Simulation summary

Compound	Space group	System	Functional	Remark	Result
TaTe₅	Cmcm, #63	free-standing 2D crystal, 1L	rVV10	-	cleavage energy 0.37 J/m2
LaYNi2Ge4	Amm2	-	PBEsol	-	formation energy -0.80 eV/atom
UB2O6	-	neutral O vacancy (next to 1 U) in a sheet, 27-atom cell	PBEsol	-	height between the outermost atoms 3.783 Å; mean outward shift of the defect site's first shell of neighbours 0.170 Å; largest shift of a host atom 0.204 Å
Rh₂ZnGe	P4/mmm, #123	-	SevenNet-l3i5 (machine-learned potential)	without LO-TO splitting	highest zone-center phonon frequency 233 cm-1
Zr8CN7	P4/mmm	neutral N vacancy (site 2 of 4), 32-atom cell, from the pure elements	r2SCAN+SOC	doubtful: it includes the strain energy of another functional's geometry	formation energy 3.75 eV
Sr₂Pt₃AuGa₄	C222, #21	gallium-site germanium (Ge_{Ga}) (site 1 of 3), 1 out of 12	BEEF-vdW	-	substitution energy 0.24 eV
Au₄Ag₃In₂	-	(001)-oriented film, slab thickness of about 8 Å, indexed in the ordered cell, Ag atoms nearest the surface replaced with Ni	SG4	-	theoretical band gap 0.00 eV
BaFe₂Se₄	I4/m, #87	-	PBEsol	not the ground state; doubtful	density of states within about 0.2 eV of the Fermi level 0.787 states/eV per atom
Sr4GeTeI2	P2/m	neutral I vacancy (site 1 of 2), 32-atom cell	r²SCAN	-	net spin moment of the cell 1 μB; largest spin moment on one atom 0.024 μB
RbY₂TlS₄(112̄0) slab	P6̄m2, #187	8.0 Å thick film	HISS	-	theoretical smallest direct gap 3.493 eV
Cs2Li3Br5	C2/m	(010) surface, 4.3 Å film	HSE06	-	surface energy 0.11 J/m2
AcPtI	-	iodine-site bromine (Br_{I}) in a sheet, 12.5% Br doping	r²SCAN	-	ionization energy 4.94 eV
MgZn₃Mo₄O₁₆	C2, #5	-	r²SCAN	doubtful: two programs disagree under PBEsol	hole mass (harmonic mean over directions) 2.341 m_e
SrIr2Ge2	I4/mmm	Ag substituting for Ir, 1 in 10	PET-OMAD-S (machine-learned potential)	-	substitution energy 1.33 eV
Ba₉In₄N	P1̄, #2	-	TM	-	density of states within about 0.4 eV of the Fermi level 1.041 states/eV per atom
2H delafossite cuprous aluminate	-	copper-site indium (In_{Cu}), 1 out of 8	PBEsol	-	substitution energy 0.83 eV
Mg₃PtPd₂Zn₃	P6̄2m, #189	neutral magnesium vacancy (V_{Mg}), 27-atom simulation cell	r²SCAN	-	density of states within about 0.4 eV of the Fermi level 0.330 states/eV per atom
Li₂NiO₂	-	(0001)-oriented film, ~10 Å thick, outermost Li replaced by Ag	PBEsol	-	mean distance to the nearest neighbour 2.051 Å; height between the outermost atoms 10.21 Å; distance from a replaced site to the nearest atom of the rest of the film 2.463 Å
Au₆Ag₂Zn₃	C2/m, #12	-	PET-OMat-S (machine-learned potential)	-	lowest optical phonon at the zone centre (negative if imaginary) 34.11 cm⁻¹
Ni₆CuAl₅	Immm, #71	nickel-site iron (Fe_{Ni}) (next to 6 Al, 2 Cu and 6 Ni), 8.33% Fe doping	TM	-	density of states within about 0.4 eV of the Fermi level 0.537 states/eV per atom; spin polarisation near the Fermi level -2.31 %; net spin moment of the cell 1.704 μB; largest spin moment on one atom 1.267 μB
Mg₂ZnS₂Se(110) slab	Cmc2₁, #36	18.0 Å thick film	PBEsol	-	ionization energy 6.38 eV
ZrCoCu₂(100) slab	I4/mmm, #139	3.6 Å thick film	LDA	-	work function 3.55 eV
NbPt2	-	(110) film, about 10 Å thick, with Ti for the outermost Nb	PBEsol	-	density of states within about 0.2 eV of the Fermi level 0.563 states/eV per atom
Sc₄GeAsTe₂	P2/m, #10	neutral germanium-on-scandium antisite defect (Ge_{Sc}) (next to 1 As, 2 Ge and 3 Te), pure-element reservoirs, 32-atom supercell	LDA	doubtful: it includes the strain energy of another functional's geometry	formation energy 2.66 eV
Pb₂Sn₂SeTe₃(100) slab	C2/m, #12	14.5 Å thick film	PET-MAD-S 1.6 (machine-learned potential)	-	surface energy 0.34 J/m2
Pb₂Sn₂S₃Te	P1̄, #2	-	r2SCAN+rVV10	-	formation energy -0.52 eV/atom
CuGa₂AsSe₂	I4̄m2, #119	arsenic-site germanium (Ge_{As}), 1 out of 9	N12	-	theoretical gap between filled and empty levels 0.000 eV
post-perovskite magnesium metasilicate	-	silicon-site chromium (Cr_{Si}), 8.33% Cr doping	PBEsol	-	net spin moment of the cell 2 μB; largest spin moment on one atom 1.725 μB
Ti2NbPd	P4/mmm	neutral Nb-on-Ti antisite, 32-atom cell	HSE06	-	density of states within about 0.4 eV of the Fermi level 0.702 states/eV per atom
Ti₂Ni	Fd3̄m, #227	titanium-site lead (Pb_{Ti}) (14-fold site), 1 out of 16	r²SCAN	-	lattice constant a 11.28 Å; mean distance from the doped site to its 14 nearest neighbours 2.935 Å; change in volume per atom 1.108 %
Ir3Zn2	R-3m	(10-11) surface, 7.1 Å film	HSE06	-	theoretical band gap 0.00 eV
WCr₃Al₂C₂(112̄0) slab	P3m1, #156	4.3 Å thick film	r²SCAN	doubtful	work function 4.07 eV